Simulation summary

interstitial molecular H2 in amorphous gallium zinc oxide (Ga:Zn = 2:1), averaged over sites lining the voids
functional: r²SCAN + transition-state theory
remark: a learned potential made the glass; not checked against measurements
log10 of the lowest-barrier hop rate per second for H2 migration, charge 0, at 100 °C: 1.7
log10 of the lowest-barrier hop rate per second for H2 migration, charge 0, at 250 °C: 4.6

O-site vacancy in the amorphous phase of InGaZnO4, mean across sites
functional: HISS + transition-state theory with r²SCAN prefactors
remark: a learned potential made the glass; not checked against measurements
log10 of the vacancy hop rate (s⁻¹), lowest-barrier hop, charge state +2, 100 °C: 3.2

H-occupied O vacancy in amorphous Ga-Zn oxide with Ga:Zn = 5:1, mean across sites
functional: HSE06 + transition-state theory with r²SCAN prefactors
remark: a learned potential made the glass; not checked against measurements
log10(k/s⁻¹) of the lowest-barrier metal-to-metal H hop at 250 °C, q = +1: -1.4
log10(k/s⁻¹) of the lowest-barrier metal-to-metal H hop at 400 °C, q = +1: 1.8

O_i in a-In-Ga-Zn-O (In:Ga:Zn = 3:2:1), mean across sites
functional: HISS + transition-state theory with r²SCAN prefactors
remark: a learned potential made the glass; not checked against measurements; it may sooner change its charge at most sites; a lower hop is often missed
log10 k_hop, O-O bond passing to a different O pair via the lowest barrier, k in s⁻¹, q = 0, 100 °C: -10.6
log10 k_hop, O-O bond passing to a different O pair via the lowest barrier, k in s⁻¹, q = 0, 250 °C: -3.8
log10 k_hop, O-O bond passing to a different O pair via the lowest barrier, k in s⁻¹, q = 0, 400 °C: 0.0

V_O+2H complex in a-InGaZnO (In:Ga:Zn = 1:1:4), mean across sites
functional: r²SCAN + transition-state theory
remark: a learned potential made the glass; not checked against measurements
log10(Γ/s⁻¹) of the minimum-barrier 2 H(metal) → H(metal) + hydroxyl transition, q = 0, T = 100 °C: -4.9
log10(Γ/s⁻¹) of the minimum-barrier 2 H(metal) → H(metal) + hydroxyl transition, q = 0, T = 250 °C: 0.1
log10(Γ/s⁻¹) of the minimum-barrier 2 H(metal) → H(metal) + hydroxyl transition, q = 0, T = 400 °C: 3.0

H interstitial in amorphous In-Si-O (In:Si = 5:1), mean across sites
functional: HSE06 (relaxed in HSE06) + transition-state theory with r²SCAN prefactors
remark: a learned potential made the glass; not checked against measurements
log10 of the proton hop rate (s⁻¹) to another O, lowest-barrier hop, charge state +1, 100 °C: 4.7
log10 of the proton hop rate (s⁻¹) to another O, lowest-barrier hop, charge state +1, 250 °C: 7.1
log10 of the proton hop rate (s⁻¹) to another O, lowest-barrier hop, charge state +1, 400 °C: 8.5